low-density amorphous structure of InGaZnO$_4$ at 5.53 grams per cubic centimetre, O atom (bonded to 2 In and 2 Zn; 3.26 Å from the defect) at an O vacancy (charge 0; the missing O was bonded to 2 In and 2 Ga; nearest metals Ga at 1.7 Å, In at 1.8 Å, In at 2.4 Å, Ga at 2.5 Å and In at 3.3 Å) by HSE06 on r2SCAN geometries (remark: such values missed their lab check; a learned potential made the glass) → ¹⁷O NMR quadrupolar coupling parameter C_Q 2.97 MHz